Crystal  Symmetry  System  Method  Remark  Result
Sn6C5  C2/m  -  PBE  -  average DOS within approximately ±0.4 eV of the Fermi level 0.287 states/eV per atom
Ti2NbVO8  Immm, #71  -  PBEsol  -  average DOS within approximately ±0.4 eV of the Fermi level 0.362 states/eV per atom; spin polarization around the Fermi energy 72.66 %; largest local spin magnetic moment μ_spin 1.196 μ_B
Hf2Ti3NbN6  C2/m, #12  +1% biaxial strain in the (001) plane  PBEsol  -  average DOS within approximately ±0.4 eV of the Fermi level 0.413 states/eV per atom; strain energy 3.874 meV per atom; half-trace of the in-plane stress tensor (compression negative) 6.199 GPa
CoFe7B4  Cmm2, #35  -  revPBE  -  average DOS within approximately ±0.4 eV of the Fermi level 0.787 states/eV per atom; spin polarization around the Fermi energy -16.15 %; largest local spin magnetic moment μ_spin 1.906 μ_B
Si3C2Ge  Pmm2, #25  -0.8% biaxial strain in the (010) plane  PBE+D3(BJ)  -  average DOS within approximately ±0.4 eV of the Fermi level 0.134 states/eV per atom
HfZr2TiN4  Cccm, #66  -  PBEsol  -  average DOS within approximately ±0.4 eV of the Fermi level 0.350 states/eV per atom; configurational energy (I4/mmm ordering taken as zero) -8.631 meV per atom
LiLaVAs2  Pmmm, #47  spins ferromagnetic  r2SCAN  -  average DOS within approximately ±0.4 eV of the Fermi level 0.461 states/eV per atom; spin polarization around the Fermi energy 20.86 %; largest local spin magnetic moment μ_spin 2.107 μ_B
fcc Ni  -  spins ferromagnetic  LDA  doubtful: the average over energy may be far from the value at the Fermi level itself, and can even change the other way  average DOS within approximately ±0.4 eV of the Fermi level 1.560 states/eV per atom; spin polarization around the Fermi energy -57.10 %
MoSn3S8  R-3m  -  PBE  -  average DOS within approximately ±0.4 eV of the Fermi level 0.483 states/eV per atom
ZrTiV4Si12  P2, #3  +2.25% shear strain between [100] and [010]  PBEsol  -  average DOS within approximately ±0.4 eV of the Fermi level 0.365 states/eV per atom; strain energy 2.479 meV per atom; shear stress 2.677 GPa
Sn  Pm-3m, #221  -  r2SCAN  -  average DOS within approximately ±0.4 eV of the Fermi level 0.531 states/eV per atom
NbW  Pm-3m, #221  -  AM05  -  average DOS within approximately ±0.4 eV of the Fermi level 0.677 states/eV per atom
IrCS4  P21/c, #14  -  PBE  -  average DOS within approximately ±0.4 eV of the Fermi level 0.134 states/eV per atom
HfZr2Ti3N6  C2/m  -  BLYP  -  average DOS within approximately ±0.4 eV of the Fermi level 0.439 states/eV per atom
Fe2PtPd  P4/mmm, #123  spins alternating (110) planes  PBEsol  -  average DOS within approximately ±0.4 eV of the Fermi level 1.026 states/eV per atom; largest local spin magnetic moment μ_spin 2.842 μ_B; energy difference E − E(FM start) 52.71 meV per Fe atom
FeSbS4  Cmmm, #65  -  PBEsol  doubtful: the average over energy may be far from the value at the Fermi level itself, and can even change the other way  average DOS within approximately ±0.4 eV of the Fermi level 0.698 states/eV per atom